Relaxed structures from a DFT study of these cases:
- an N vacancy with added F near the interface of Si3N4 on the polar faces of Al0.25Ga0.75N
- an N vacancy near the interface of Si3N4 on the polar faces of Al0.25Ga0.75N

They can include metastable forms and reference structures, such as a clean host or a free molecule. Learned potentials proposed many of the starting structures, and made any amorphous part.

A periodic cell (Al20FGa55H21N145Si50, charge +1, net moment 1 μB), relaxed in HSE06:
292
Lattice="11.4786 0 0 -0.4415 11.4701 0 -0.3003 -0.2072 23.7841" pbc="T T T"
H 7.291 10.311 0.023
N 10.2 1.204 0.473
N 0.041 6.634 0.535
N 9.176 4.411 0.679
N 6.993 1.983 0.804
N 3.834 2.717 0.831
N 0.753 3.525 0.835
N 6.092 5.03 0.765
N 2.125 8.903 0.845
N 10.564 9.683 0.83
N 4.307 11.078 0.769
N 8.307 7.375 0.925
N 5.247 8.045 0.919
N 1.637 0.419 0.961
N 3.101 5.809 0.969
N 7.471 10.421 1.009
Ga 8.747 2.499 1.236
Ga 10.141 7.859 1.333
Al 9.252 10.973 1.314
Ga 6.539 0.276 1.418
Ga 3.365 0.896 1.43
Al 0.406 1.682 1.353
Ga 5.688 3.194 1.392
Ga 10.955 4.875 1.39
Ga 7.835 5.575 1.441
Ga 1.789 7.054 1.371
Al 0.84 10.192 1.42
Ga 2.579 4.096 1.454
Al 4.765 6.271 1.451
Ga 6.989 8.633 1.549
Ga 3.901 9.333 1.492
N 9.228 10.94 3.236
N 0.357 1.76 3.273
N 8.793 2.516 3.251
N 10.965 4.849 3.306
N 10.1 7.843 3.301
N 0.86 10.078 3.33
N 6.527 0.207 3.37
N 3.494 0.957 3.381
N 5.66 3.323 3.355
N 2.574 4.056 3.405
N 7.826 5.549 3.373
N 4.826 6.332 3.375
N 1.732 7.116 3.373
N 3.896 9.324 3.421
N 6.95 8.615 3.463
Ga 1.686 0.45 3.907
Ga 10.099 1.245 3.936
Ga 6.998 2.016 3.916
Ga 9.206 4.285 3.939
Al 3.04 5.832 3.911
Ga 10.547 9.652 3.924
Ga 3.901 2.756 3.981
Ga 0.803 3.523 3.959
Al 6.084 5.056 3.966
Ga -0.031 6.608 3.985
Ga 8.331 7.343 3.978
Al 5.211 8.081 4.008
Al 2.138 8.857 3.994
Ga 7.455 10.442 3.961
Ga 4.344 11.146 4.028
N 2.998 5.846 5.848
N 1.691 0.463 5.888
N 10.097 1.227 5.894
N 6.986 1.961 5.897
N 3.889 2.751 5.927
N 0.772 3.547 5.92
N 9.254 4.296 5.897
N 6.097 5.041 5.856
N -0.031 6.559 5.943
N 8.331 7.36 5.937
N 5.185 8.131 5.894
N 2.16 8.856 5.899
N 10.535 9.654 5.883
N 7.423 10.463 5.921
N 4.367 11.132 5.984
Al 6.544 0.219 6.522
Ga 0.386 1.74 6.55
Ga 8.76 2.494 6.503
Ga 5.661 3.253 6.52
Ga 2.566 4.054 6.513
Al 10.983 4.803 6.519
Ga 7.865 5.533 6.463
Ga 4.768 6.321 6.51
Al 1.723 7.098 6.486
Ga 10.13 7.878 6.51
Ga 6.958 8.662 6.474
Al 3.887 9.371 6.518
Ga 0.831 10.152 6.544
Ga 9.213 10.919 6.538
Ga 3.449 0.965 6.553
N 6.536 0.216 8.434
N 10.984 4.798 8.423
N 7.817 5.539 8.419
N 1.72 7.102 8.381
N 6.938 8.635 8.447
N 3.918 9.334 8.412
N 3.421 1 8.518
N 0.415 1.705 8.527
N 8.754 2.502 8.452
N 5.624 3.279 8.483
N 2.605 4.014 8.479
N 4.825 6.32 8.481
N 10.097 7.912 8.487
N 0.838 10.193 8.522
N 9.213 10.915 8.497
Ga 8.301 7.353 8.794
Ga 9.199 4.304 9.014
Al 6.087 5.022 9.041
Ga -0.035 6.603 9.033
Al 5.207 8.095 9.026
Ga 10.089 1.239 9.102
Ga 6.976 2.002 9.081
Al 3.886 2.757 9.091
Ga 0.84 3.519 9.127
Ga 3.013 5.818 9.086
Ga 2.148 8.865 9.108
Ga 7.432 10.422 9.07
Ga 4.306 11.139 9.057
Al 1.717 0.459 9.163
Ga 10.559 9.71 9.211
F 7.765 7.122 10.732
N 9.182 4.319 10.947
N 6.067 4.951 10.945
N 5.181 8.104 10.922
N 10.069 1.302 11.046
N 3.874 2.762 10.992
N 2.961 5.848 11.036
N -0.002 6.656 10.955
N 7.445 10.425 11.042
N 4.268 11.055 11.004
N 1.701 0.479 11.088
N 7.036 1.988 11.059
N 0.804 3.513 11.125
N 2.17 8.82 11.079
N 10.616 9.84 11.234
Ga 10.965 4.89 11.53
Ga 6.459 0.192 11.591
Al 0.355 1.72 11.643
Al 8.793 2.565 11.575
Ga 5.622 3.185 11.635
Ga 4.763 6.273 11.563
Ga 10.184 7.995 11.633
Ga 6.85 8.731 11.63
Al 3.898 9.284 11.609
Ga 3.474 0.976 11.703
Ga 7.753 5.381 11.672
Al 1.681 7.083 11.684
Ga 2.589 4.065 11.783
Ga 9.152 11.044 11.781
Ga 0.98 10.162 11.889
H 0.23 1.512 13.219
H 3.743 1.124 13.286
N 6.111 0.013 13.423
N 8.946 2.96 13.378
N 5.032 6.085 13.45
N 6.988 8.245 13.425
N 10.818 5.205 13.457
N 8.119 5.779 13.472
N 10.024 7.83 13.517
N 1.407 7.163 13.553
N 4.069 8.682 13.556
N 5.567 3.126 13.724
N 2.949 4.281 13.657
N 9.033 0.012 13.808
N 1.599 9.844 13.82
H 6.539 3.371 13.938
H 0.006 4.536 13.876
Si 9.192 4.569 13.941
Si 8.426 7.428 13.997
H 4.283 9.609 13.957
Si -0.188 6.84 14.133
Si 5.486 7.594 14.05
Si 4.548 4.64 14.219
H 0.458 2.649 14.312
Si 2.394 8.353 14.325
H 9.334 10.997 14.366
Si 5.601 1.342 14.454
Si 6.968 11.207 14.498
Si 8.848 1.739 14.57
N 0.56 3.394 15.009
N 7.266 1.399 15.142
Si 2.18 3.907 15.131
Si 0.91 10.611 15.115
N 1.533 0.813 15.377
N 10.683 10.656 15.527
N 9.214 4.324 15.601
N 3.38 2.746 15.702
N 8.468 7.854 15.703
N 4.665 0.471 15.767
N 10.108 1.844 15.762
N 5.698 7.658 15.75
N 6.597 10.18 15.781
N 4.706 4.838 15.944
N -0.379 6.786 15.873
Si 10.628 3.461 16.035
N 2.817 8.049 16.008
Si -0.09 0.812 16.137
Si 3.03 1.187 16.145
H 9.052 5.109 16.218
N 1.951 5.257 16.254
Si 7.043 8.593 16.295
N 1.29 10.024 16.747
Si 4.539 3.348 16.844
Si 9.811 7.584 16.75
Si 4.38 7.934 16.751
Si 5.276 10.87 16.78
H 6.422 2.062 16.929
Si 0.498 5.75 17.017
Si 3.445 5.4 17.058
Si -0.361 10.203 17.15
N 4.25 9.579 17.375
N 11.075 4.217 17.474
Si 2.515 9.166 17.451
N 5.692 2.362 17.578
H 6.817 6.053 17.697
N 2.593 1.366 17.786
N 10.301 8.918 17.784
N -0.141 0.319 17.856
N 9.405 6.433 17.941
N 6.845 0.125 18.029
N 4.063 6.707 17.951
N 7.087 8.773 18.005
N 3.5 4.011 18.058
H 2.038 0.629 18.192
N 0.608 6.753 18.442
H 8.732 2.153 18.566
Si 7.935 5.997 18.653
Si 7.371 10.368 18.732
Si 2.68 2.737 18.799
Si 10.067 3.895 18.914
Si 5.903 1.286 19.013
N 9.658 2.215 18.977
N 8.362 4.435 19.203
Si 10.572 6.518 19.23
N 2.116 8.85 19.183
Si 10.369 0.689 19.276
N 8.981 10.678 19.349
Si 10.111 9.302 19.487
Si 6.505 8.129 19.571
Si 4.279 6.284 19.675
N 4.984 -0.062 19.81
N 1.311 3.038 19.828
Si 1.608 7.271 19.791
N 10.939 4.985 19.935
N 3.83 2.295 19.971
N 5.428 4.91 20.029
N 2.569 5.867 20.125
N 7.502 6.865 20.101
N 4.898 7.931 20.119
N 6.406 2.49 20.225
N 9.898 7.78 20.168
N 6.645 9.758 20.17
Si 7.11 4.061 20.297
N 2.143 0.325 20.356
N -0.021 9.895 20.432
Si 1.723 10.069 20.422
Si 1.134 4.665 20.472
Si 4.902 3.371 20.614
Si 3.777 0.735 20.654
Si 4.788 9.745 20.652
Si 1.133 1.604 20.907
H -0.38 10.706 20.95
N 10.994 0.939 20.997
Si 8.695 7.378 21.322
H 0.152 8.226 21.348
N 0.699 7.367 21.399
N 3.144 9.894 21.516
Si 7.266 10.094 21.769
N 8.378 0.278 22.017
N 7.349 4.329 22.035
N 0.778 4.832 22.185
N 9.547 6.033 22.213
N 8.202 8.744 22.179
H 7.571 0.831 22.32
N 4.07 0.944 22.331
N 4.511 3.646 22.268
N 5.535 10.152 22.254
Si 9.814 1.257 22.374
N 1.67 2.299 22.396
N 10.11 3.037 22.383
H 5.463 6.144 22.395
Si -0.165 6.242 22.492
Si 8.96 4.408 22.688
Si 5.764 4.754 22.792
Si 4.055 10.831 22.803
Si 3.423 2.415 22.893
Si 0.37 3.352 22.895
H 1.892 8.684 23.609
H 10.215 9.455 23.591
H 7.952 7.332 23.699
H 4.981 7.891 23.684
